DFT results

## Ag3SbTe4 (C2/m)
PET-MAD-S 1.6 (machine-learned potential) results
Voigt–Reuss–Hill shear modulus: 12.07 GPa
Young's modulus (Voigt–Reuss–Hill average): 33.02 GPa
Hill-averaged Poisson ratio: 0.368
polycrystalline longitudinal elastic wave velocity v_l: 2.811 km s⁻¹
transverse sound velocity v_t of the polycrystalline aggregate: 1.286 km s⁻¹
Debye temperature from elastic wave velocities: 143.5 K

## Zn₃Zr₂Hf (I4/mmm), I4/mmm-type order, 67% pairs of dissimilar atoms
PET-OMAD-S (machine-learned potential) results
Voigt–Reuss–Hill shear modulus: 36.61 GPa
Young's modulus (Voigt–Reuss–Hill average): 99.20 GPa
maximum zone-centre phonon frequency ω_max of the modelled cell: 233.6 1/cm
energy difference ΔE with respect to the P4/mmm ordered configuration: 0.213 meV per atom
Hill-averaged Poisson ratio: 0.355
polycrystalline longitudinal elastic wave velocity v_l: 4.318 km s⁻¹

## Zr2N2Te (P63/mmc)
PET-OMAD-S (machine-learned potential) results
Voigt–Reuss–Hill shear modulus: 67.48 GPa
Young's modulus (Voigt–Reuss–Hill average): 173.8 GPa
elastic stiffness c11: 232.5 GPa
elastic stiffness c12: 117.6 GPa
elastic stiffness c13: 79.90 GPa
elastic stiffness c33: 215.4 GPa

## Cu₈CoTi₇ (Pmm2)
EAM (force field) results
Voigt–Reuss–Hill shear modulus: 30.86 GPa
Young's modulus (Voigt–Reuss–Hill average): 84.37 GPa
Hill-averaged Poisson ratio: 0.367
polycrystalline longitudinal elastic wave velocity v_l: 4.760 km s⁻¹
transverse sound velocity v_t of the polycrystalline aggregate: 2.182 km s⁻¹
Debye temperature from elastic wave velocities: 300.6 K

## Ag₄LaSr₃ (R-3m)
PET-OMAD-S (machine-learned potential) results
Voigt–Reuss–Hill shear modulus: 16.66 GPa
Young's modulus (Voigt–Reuss–Hill average): 43.32 GPa
elastic stiffness c11: 60.20 GPa
elastic stiffness c12: 25.78 GPa
elastic stiffness c13: 23.49 GPa
elastic stiffness c33: 59.28 GPa

## antimony(III) iodide (P-31m)
rVV10 results
Voigt–Reuss–Hill shear modulus: 7.27 GPa
Young's modulus (Voigt–Reuss–Hill average): 18.75 GPa
elastic stiffness c11: 30.29 GPa
elastic stiffness c12: 10.20 GPa
elastic stiffness c13: 8.09 GPa

## TeOCl₄ (I4/m)
vdW-DF3-opt1 results
Voigt–Reuss–Hill shear modulus: 14.72 GPa
Young's modulus (Voigt–Reuss–Hill average): 37.06 GPa
Hill-averaged Poisson ratio: 0.259

## Ta4ReWTiMn (Pmm2)
PET-OMat-S (machine-learned potential) results
Voigt–Reuss–Hill shear modulus: 84.79 GPa
Young's modulus (Voigt–Reuss–Hill average): 224.7 GPa
Hill-averaged Poisson ratio: 0.325
polycrystalline longitudinal elastic wave velocity v_l: 4.641 km s⁻¹
transverse sound velocity v_t of the polycrystalline aggregate: 2.364 km s⁻¹
Debye temperature from elastic wave velocities: 310.6 K